formula & symmetry & case & theory & remark & result \\
\hline
tetragonal LaZnGa$_3$ & I4mm, #107 & - & HSE03 & - & density of states within about 0.4 eV of the Fermi energy 0.225 states/eV per atom \\
tetragonal Na$_2$ZnSiSe$_4$ & I$\bar{4}$, #82 & (100)-oriented surface, 13.3 Å thick & r2SCAN meta-GGA & doubtful: it includes the strain energy of another functional's geometry & surface energy 0.30 J/m² \\
orthorhombic Sr$_2$Au$_4$Ge$_3$As & C222, #21 & - & GGA-PBEsol & - & density of states within about 0.4 eV of the Fermi energy 0.374 states/eV per atom \\
trigonal Pd$_2$Te$_3$ & P$\bar{3}$m1, #164 & (10$\bar{1}$0)-oriented surface, 14.2 Å thick & HSE06 hybrid DFT & doubtful: it includes the strain energy of another functional's geometry & surface energy 0.27 J/m² \\
tetragonal CaScSe$_2$ & P4/mmm, #123 & (110)-oriented surface, 5.6 Å thick & optPBE-vdW & doubtful: it includes the strain energy of another functional's geometry & surface energy 0.50 J/m² \\
CuSiO3 & Pmma & Ge substituting for O (2-fold site), 1 in 24 & GGA-PBEsol & not the ground state & net spin magnetic moment per cell 8 Bohr magnetons; maximum local spin moment 0.680 Bohr magnetons \\
tetragonal Ni$_5$GaSe$_2$ & I4/mmm, #139 & - & r2SCAN+rVV10 & - & volume 14.4 A^3/atom \\
tetragonal Sc$_2$TiN$_3$ & I4/mmm, #139 & substitutional P on the N site (P$_\text{N}$) (next to 5 Sc and 1 Ti), 1 in every 15 substituted & r2SCAN meta-GGA & - & energy of substitution 4.03 eV \\
tetragonal TaMo & I4/mmm, #139 & (110)-oriented surface, 14.4 Å thick & HSE06 hybrid DFT & doubtful: it includes the strain energy of another functional's geometry & surface energy 3.54 J/m² \\
tetragonal YTi$_2$Ru$_3$ & P4/mmm, #123 & (110)-oriented surface, 8.8 Å thick & r2SCAN meta-GGA & doubtful & density of states within about 0.2 eV of the Fermi energy 0.833 states/eV per atom \\
VPt3 & P21/m & (100) surface, 9.4 Å film & GGA-PBEsol & - & workfunction 5.43 eV \\
tetragonal MnNi$_2$Ga$_3$ & P4/mmm, #123 & - & GGA-PBEsol & without LO-TO splitting & highest-frequency Γ mode without LO–TO splitting 261 cm-1 \\
tetragonal LaY$_2$In$_3$ & P4/mmm, #123 & (110)-oriented surface, 10.6 Å thick & r2SCAN meta-GGA & - & surface energy 0.90 J/m² \\
monoclinic SrAgCrTe$_3$ & P2$_1$/m, #11 & (010)-oriented surface, 8.4 Å thick & DFT-LDA & - & calculated VBM–CBM gap 0.00 eV \\
tetragonal Nb$_2$VAu$_2$ & I4/mmm, #139 & (001)-oriented surface, 15.2 Å thick & PET-OMAD-S (machine-learned potential) & - & surface energy 1.46 J/m² \\
CoSn8 & P-62m & (10-10) surface, 6.9 Å film & GGA-PBEsol & - & calculated VBM–CBM gap 0.00 eV \\
orthorhombic In$_2$PAs & Pca2$_1$, #29 & (110)-oriented surface, 10.3 Å thick & HISS & - & E$_{vac}$ − E$_{CBM}$ 4.35 eV \\
tetragonal Mg$_2$Cd$_3$S$_5$ & I$\bar{4}$m2, #119 & (100)-oriented surface, 6.1 Å thick & WC & - & surface energy 0.59 J/m² \\
Ti2NbZn & I4/mmm & neutral Ti-on-Zn antisite, 36-atom cell & HSE06 hybrid DFT & - & density of states within about 0.4 eV of the Fermi energy 0.758 states/eV per atom \\
MnAu8Cu2 & C2/m & (110) surface, 7.7 Å film & GGA-PBEsol & - & magnetic moment per atom 0.39 μB per atom \\
HfTi$_2$Te$_6$ & - & 2D sheet & r2SCAN+D3(BJ) & - & workfunction 4.98 eV \\
NiSi$_2$ & - & (311) surface slab, ~15 Å thick, outermost Si replaced by Sn & DFT-LDA & - & workfunction 4.54 eV \\
tetragonal CuAgIn$_{12}$Bi$_2$ & I4/mmm, #139 & - & HSE06 hybrid DFT & - & calculated VBM–CBM gap 0.00 eV \\
tetragonal Pt$_4$AgTe$_8$ & I$\bar{4}$m2, #119 & substitutional Se on the Te site (Se$_\text{Te}$) (4-fold site), 1 in every 16 substituted & LAK & - & density of states within about 0.4 eV of the Fermi energy 0.382 states/eV per atom \\